Simulation summary

reaction MoCp(CO)(NO)* → MoCp(CO)* + NO* on Mo(111); rev-vdW-DF2 (remark: this method missed its lab check; the saddle has no imaginary mode on a rigid slab); activation barrier from the adsorbed reactant 0.24 eV
reaction Ru(EtCp)(dmpd)* → Ru(CH3C(CH)CHC(CH2)CH3)(EtCp)* + H* on Ru(0001) precovered with 7.5 O per nm², 1.59 nm² cell, dmpd: 2,4-dimethylpentadienyl; optB88-vdW//rev-vdW-DF2 (remark: the same calculation in rev-vdW-DF2 missed its lab check on clean surfaces' barriers); activation barrier from the adsorbed reactant 0.90 eV; energy of the transition state less that on the clean surface, both relative to the gas 0.13 eV
the reaction CCHO* → CCO* + H* on Ir(211); r²SCAN+rVV10//rev-vdW-DF2 (remark: the same calculation in rev-vdW-DF2 missed its lab check); activation barrier from the adsorbed reactant 0.78 eV
the reaction SiN(CH3)2* → N(CH3)2* + Si* on Si-terminated hexagonal MoSi2(10-11); r²SCAN+rVV10//rev-vdW-DF2 (remark: the same calculation in rev-vdW-DF2 missed its lab check); activation barrier from the adsorbed reactant 0.89 eV
dissociation of adsorbed CH3N into adsorbed CH2N and H on Rh(111); optB88-vdW//rev-vdW-DF2 (remark: the same calculation in rev-vdW-DF2 missed its lab check); activation barrier from the adsorbed reactant 1.00 eV
dissociation of adsorbed SiHCl2 into adsorbed SiHCl and Cl on W(110); RPBE//rev-vdW-DF2 (remark: the saddle is mainly another motion than the bond's breaking); activation barrier from the adsorbed reactant 0.03 eV
reaction Al(C2H5)2(Cp)* → Al(C2H5)(Cp)* + C2H5* on Al/Co-terminated CoAl(110); rev-vdW-DF2 (remark: this method missed its lab check; the program warned about an electronic state; the top lies below the separated reactants or products); activation barrier from the adsorbed reactant -0.03 eV; energy of the transition state relative to the gas-phase reactant -3.10 eV
the reaction Ru(acac)(CO)2* → Ru(CO)2* + acac* on Ru/Si-terminated CsCl-type RuSi(110), acac: acetylacetonate; r²SCAN+rVV10//rev-vdW-DF2 (remark: the same calculation in rev-vdW-DF2 missed its lab check; the saddle is mainly another motion than the bond's breaking); activation barrier from the adsorbed reactant 1.61 eV
Cl atom transfer from adsorbed SiClI3 to the Si-terminated NiSi2(111) surface, leaving SiI3*; RPBE//rev-vdW-DF2 (remark: a lower path, on which other bonds change too, may exist; the reactant is unbound in this method, so this means little); activation barrier from the adsorbed reactant 0.71 eV
elementary step CHNH* + * → CH* + NH* on tetragonal WSi2(112) with Si termination; optB88-vdW//rev-vdW-DF2 (remark: the same calculation in rev-vdW-DF2 missed its lab check; the surface itself rearranges); activation barrier from the adsorbed reactant 0.85 eV
reaction AlH3(N(CH3)3)* → AlH3* + N(CH3)3* on Al/Ni-terminated NiAl(110) precovered with 1.2 acac per nm², 1.64 nm² cell, acac: acetylacetonate; rev-vdW-DF2 (remark: this method missed its lab check on clean surfaces' barriers; only an estimate, as no saddle converged); activation barrier from the adsorbed reactant 0.72 eV; energy of the transition state relative to the gas-phase reactant -1.18 eV
step c-[CH2CH2CH2CH2CH2](ad) → c-[CH2CH2CH2CH2CH](ad) + H(ad) on the Si-terminated (011) facet of PtSi (b < a < c); rev-vdW-DF2 (remark: this method missed its lab check); activation barrier from the adsorbed reactant 1.11 eV; energy of the transition state relative to the gas-phase reactant 0.68 eV
the reaction Ti(CH3)2Cl2* → Ti(CH3)Cl2* + CH3* on Al-terminated γ-TiAl(110); rev-vdW-DF2 (remark: this method missed its lab check); activation barrier from the adsorbed reactant 0.73 eV
dissociation of adsorbed CH3C(CH3)NC(CH3)NC(CH2)CH2 into adsorbed CH3C(CH2)NC(CH3)NC(CH2)CH2 and H on Cu(111); optB88-vdW//rev-vdW-DF2 (remark: the same calculation in rev-vdW-DF2 missed its lab check); activation barrier from the adsorbed reactant 0.75 eV
the reaction TiNBr* → TiN* + Br* on N/Ti-terminated TiN(100); rev-vdW-DF2 (remark: this method missed its lab check); activation barrier from the adsorbed reactant 1.04 eV
reaction Mo((CH3)3CN)2* → Mo(CH3C(CH2)(CH3)N)((CH3)3CN)* + H* on Si-terminated Mo3Si(110); r²SCAN+rVV10//rev-vdW-DF2 (remark: the same calculation in rev-vdW-DF2 missed its lab check); activation barrier from the adsorbed reactant 1.06 eV
decomposition of adsorbed Al(N(CH3)2)(CH3) to adsorbed Al(CH3) and N(CH3)2 on aluminum-terminated Al3Ta(110); optB88-vdW//rev-vdW-DF2 (remark: the same calculation in rev-vdW-DF2 missed its lab check); activation barrier from the adsorbed reactant 0.96 eV
reaction Mo(NH2)(Cp)* → MoCp(NH)* + H* on Mo/N-terminated β-Mo2N(001); rev-vdW-DF2 (remark: this method missed its lab check); activation barrier from the adsorbed reactant 0.96 eV
F atom transfer from adsorbed SiFI3 to the Si-terminated C54-TiSi2(111) surface, leaving SiI3*; RPBE//rev-vdW-DF2 (remark: the path may rise further; only an estimate, as no saddle converged; further bonds break past the saddle; the reactant is unbound in this method, so this means little); activation barrier from the adsorbed reactant 0.36 eV
splitting of surface-bound Ta(NH3)I into surface-bound TaI and NH3 on the nitrogen-terminated (10-11) face of the epsilon phase of TaN; optB88-vdW//rev-vdW-DF2 (remark: the same calculation in rev-vdW-DF2 missed its lab check); activation barrier from the adsorbed reactant 0.65 eV
dissociation step *CHCCHCHC → *CCHCHC + *CH on the (111) facet of Ni; RPBE//rev-vdW-DF2; activation barrier from the adsorbed reactant 1.32 eV